compound & symmetry & system & functional & remark & result \\
\hline
(110) ScAgZn2 surface & F-43m & d_slab = 11.3 Å & MS-B86bl & doubtful & electronic density of states near the Fermi level (within about 0.2 eV) 0.520 states/eV per atom \\
(11-20) CoCu surface & R-3m & d_slab = 3.7 Å & r2SCAN+rVV10 & - & electronic density of states near the Fermi level (within about 0.2 eV) 0.505 states/eV per atom; maximum site-projected spin moment 2.074 μB \\
(010) Zr5CN4 surface & Immm & d_slab = 9.1 Å & DFT (PBEsol) & - & electronic density of states near the Fermi level (within about 0.2 eV) 0.340 states/eV per atom \\
(110) Nb2W2Mo surface & Fmm2 & d_slab = 6.5 Å & DFT (PBEsol) & - & electronic density of states near the Fermi level (within about 0.2 eV) 1.034 states/eV per atom \\
ZrAuGa & - & film, in (11-20) orientation,, around 9 angstroms thick, outermost gold swapped out for zinc & SOGGA & - & electronic density of states near the Fermi level (within about 0.2 eV) 0.802 states/eV per atom \\
MgAg3Ga3 & - & film, in (10-11) orientation,, thickness t ≈ 13 Å (ordered-cell indices), Zn substitution at the outermost Ag sites & HSE06 hybrid DFT & doubtful & electronic density of states near the Fermi level (within about 0.2 eV) 0.321 states/eV per atom \\
NbWMo4 & Cmm2 & - & rev-vdW-DF2 & - & electronic density of states near the Fermi level (within about 0.2 eV) 0.514 states/eV per atom \\
(11-20) Ni2CuAl4 surface & R-3m & d_slab = 8.1 Å & rMS-RPBEl & - & electronic density of states near the Fermi level (within about 0.2 eV) 0.454 states/eV per atom \\
BaNi2Si & R-3m & - & r2SCAN+rVV10 & - & electronic density of states near the Fermi level (within about 0.2 eV) 0.680 states/eV per atom; Fermi velocity averaged over the Fermi surface 4.319 10⁵ m/s \\
SrNiAl2 & R3m & (11-20) surface, 6.3 Å film & HSE06 hybrid DFT & - & electronic density of states near the Fermi level (within about 0.2 eV) 0.574 states/eV per atom \\
Ag3Te & I4/mmm & (100) surface, 4.3 Å film & DFT (PBEsol) & - & electronic density of states near the Fermi level (within about 0.2 eV) 0.119 states/eV per atom \\
ordered Ba0.75Sr0.25 & C2/m & - & vdW-DF & - & electronic density of states near the Fermi level (within about 0.2 eV) 1.286 states/eV per atom \\
(10-10) MgScAu2 surface & P63/mmc & d_slab = 11.8 Å & vdW-DF2 & - & electronic density of states near the Fermi level (within about 0.2 eV) 0.741 states/eV per atom \\
Ta4WC5 & C2/m & (100) surface, 13.5 Å film & vdW-DF-cx & - & electronic density of states near the Fermi level (within about 0.2 eV) 0.430 states/eV per atom \\
(010) LaPdGa2Si surface & Imm2 & d_slab = 12.6 Å & r2SCAN+SOC & - & electronic density of states near the Fermi level (within about 0.2 eV) 0.382 states/eV per atom \\
SrGa6 & P4/nbm & (101) surface, 7.2 Å film & HSE06 hybrid DFT & doubtful & electronic density of states near the Fermi level (within about 0.2 eV) 0.331 states/eV per atom \\
Y3ZnGa2 & - & film, in (110) orientation,, around 10 angstroms thick, outermost gallium swapped out for aluminum & DFT (PBEsol) & - & electronic density of states near the Fermi level (within about 0.2 eV) 0.778 states/eV per atom \\
(10-10) FeCoNi2 surface & P-3m1 & d_slab = 6.4 Å & DFT (PBEsol) & - & electronic density of states near the Fermi level (within about 0.2 eV) 1.087 states/eV per atom; DOS spin polarization near EF -72.39 %; maximum site-projected spin moment 2.764 μB \\
Zr2ZnAl & I4/mmm & - & PBEsol+SOC & - & electronic density of states near the Fermi level (within about 0.2 eV) 0.776 states/eV per atom; Fermi velocity averaged over the Fermi surface 3.835 10⁵ m/s \\
(001) CoGe surface & Pnma & d_slab = 12.1 Å & HSE06 hybrid DFT & - & electronic density of states near the Fermi level (within about 0.2 eV) 0.361 states/eV per atom \\
MoRu2 & - & (0001) film, about 13 Å thick, with Fe for the outermost Ru & WC & - & electronic density of states near the Fermi level (within about 0.2 eV) 1.417 states/eV per atom; DOS spin polarization near EF -47.17 %; maximum site-projected spin moment 2.542 μB \\
(010) Ba2CoN2 surface & C2/m & d_slab = 5.6 Å & vdW-DF-cx & - & electronic density of states near the Fermi level (within about 0.2 eV) 0.619 states/eV per atom; DOS spin polarization near EF -36.99 %; maximum site-projected spin moment 0.821 μB \\
(001) Au6Ag2In surface & C2/m & d_slab = 8.2 Å & HSE06 hybrid DFT & - & electronic density of states near the Fermi level (within about 0.2 eV) 0.277 states/eV per atom \\
(10-10) BaMgAu2Zn2 surface & P-3m1 & d_slab = 15.6 Å & HISS & - & electronic density of states near the Fermi level (within about 0.2 eV) 0.374 states/eV per atom \\
(0001) FeCu2Al4 surface & R-3m & d_slab = 6.6 Å & PBEsol+SOC & - & electronic density of states near the Fermi level (within about 0.2 eV) 0.446 states/eV per atom; maximum site-projected spin moment 0.584 μB; largest absolute orbital contribution to an atom's magnetic moment 0.029 μB \\
FeCo2Pt3Ni2 & P4mm & - & DFT (PBEsol) & - & electronic density of states near the Fermi level (within about 0.2 eV) 1.248 states/eV per atom; DOS spin polarization near EF -54.34 %; GH 91.06 GPa; Young's modulus E in the Hill approximation 242.8 GPa; C11 400.5 GPa; C12 125.6 GPa \\
MoP & - & film, in (110) orientation,, around 8 angstroms thick, outermost phosphorus swapped out for arsenic & HSE06 hybrid DFT & - & electronic density of states near the Fermi level (within about 0.2 eV) 0.554 states/eV per atom \\
(001) Zr2Si surface & I4/mmm & d_slab = 7.6 Å & HSE06 hybrid DFT & - & electronic density of states near the Fermi level (within about 0.2 eV) 0.934 states/eV per atom \\
TiNiAl2 & P3m1 & - & r2SCAN meta-GGA & - & electronic density of states near the Fermi level (within about 0.2 eV) 0.490 states/eV per atom; Fermi velocity averaged over the Fermi surface 2.145 10⁵ m/s \\
Ca3IrIn3Ge2 & P-62m & - & optB88-vdW & - & electronic density of states near the Fermi level (within about 0.2 eV) 0.612 states/eV per atom \\
HfZr3NbN5 & Imm2 & (010) surface, 6.8 Å film & DFT (PBEsol) & - & electronic density of states near the Fermi level (within about 0.2 eV) 0.372 states/eV per atom \\
(11-20) LaInAl surface & P-6m2 & d_slab = 11.9 Å & AM05 & - & electronic density of states near the Fermi level (within about 0.2 eV) 0.689 states/eV per atom \\